Simulation summary

## amorphous Al₂O₃ with 7.2 OH/nm², reaction O-H* + MoO2Cl2 → O-MoO2Cl* + HCl at a full inhibitor layer of bis(dimethylamino)dimethylsilane (bound by SiMe2(NMe2)2 + H* → SiC4H12N* + C2H7N; 1.8 per nm²), less one molecule per cell,, 1.11 nm² surface unit cell, gas-phase pressure of 10 Pa
transition-state theory on r²SCAN+rVV10 results
remark: not checked against measurements; one patch of a glass that a learned potential made; the slab has a lower form; with estimated vibrations
log₁₀ of the net reaction rate per surface site (s⁻¹) at 250 °C, side reactions ignored: 4.2
log₁₀ of the net reaction rate per surface site (s⁻¹) at 400 °C, side reactions ignored: 4.1
log₁₀ of the net reaction rate per surface site (s⁻¹) at 550 °C, side reactions ignored: 3.8

## a-InGaZnO₄ cooled at a rate of 3 × 10¹² K/s, In atom (bonded to 6 O; 2.77 Å from the defect) at interstitial H (charge +1; as a hydroxyl; nearest metals Zn at 2.4 Å, In at 2.6 Å, In at 2.7 Å, In at 2.8 Å and In at 2.8 Å)
DFT-r2SCAN results
remark: not checked against measurements; a learned potential made the glass; without the cell's charged background, about 0.2 eV higher per unit of positive charge; with the core hole its sign may differ
initial-state In 1s core-level binding energy shift relative to the In average in the defect-free film: -0.48 eV
change in the atom's initial-state In 1s binding energy on introducing the defect: 0.05 eV

## intermediate in the aqueous cleavage of the Si-N bond of SiF-NH at a corner of the cage Si4(NH)6, whose other corners bear H (a cluster model of silicon nitride) by acid hydrolysis with H3O⁺, 3 further explicit waters, etchant at 1 mol/L, associative path; at this point: adduct
ωB97M-V/SMD//B3LYP-D4 results
Si-N Wiberg bond order (bond to the leaving group): 0.41
intrinsic atomic orbital partial charge on the central silicon atom: 1.82 e
leaving-nitrogen IAO charge: -0.95 e
Wiberg index of the Si–O bond just formed: 0.48

## extra zinc atom in amorphous SiO₂ with an OH content of one group per six Si atoms, charge state 0, ground-state site in each structural model, averaged over models
HSE06 on r²SCAN geometries results
remark: not checked against measurements; the glass is a bond-switching model
E_sol vs. isolated Zn atom: -0.49 eV

## hydroxylated monoclinic HfO₂(-111) with 2.3 terminal and 2.3 bridging OH/nm², reaction O-H* + TaCl5 → O-TaCl4* + HCl (first ligand exchange), slab model with a 1.31 nm² lateral cell
transition-state theory on rev-vdW-DF2//r²SCAN+rVV10 results
remark: r2SCAN+rVV10 missed its lab check on barriers; other bonds change too; the products lie above the transition state; the saddle may be that of another motion
log10[k(100 °C)/s⁻¹], starting from the adsorbed state: -0.5
log10[k(200 °C)/s⁻¹], starting from the adsorbed state: 2.4
log10[k(300 °C)/s⁻¹], starting from the adsorbed state: 4.3
log10[k(400 °C)/s⁻¹], starting from the adsorbed state: 5.7

## an extra Al atom in amorphous LaAlO3, charge +1, mean over cells
DD-PBE0 on r²SCAN geometries results
remark: not checked against measurements; a learned potential made the glass; a saddle is unconfirmed
diffusion barrier for 10 Å of travel starting at the global-minimum site: 3.36 eV

## As + Lu system (two neutral atoms in free space), lowest-energy state found, zero impact parameter, as a function of c.m. collision energy
scalar-relativistic Hartree-Fock results
remark: not checked against measurements
minimum interatomic separation R_min in a collision at 1000 eV: 0.665 Å
minimum interatomic separation R_min in a collision at 3000 eV: 0.4879 Å

## Si(100) (2×1) surface with two H per dimer, one on each dimer atom, reaction Si-H* + HfCl4 → Si-Cl* + HfHCl3 (ligand's swap with surface hydrogen), slab model with a 1.18 nm² lateral cell
r²SCAN+rVV10 results
remark: not checked against measurements
energy of adsorption before reaction, with negative values for bound states: -0.45 eV
ΔE_rxn from the separated reactants to the separated products: 1.20 eV
energy of the adsorbed products relative to the separated reactants, before desorption: 0.51 eV
desorption energy of the gaseous product: 0.69 eV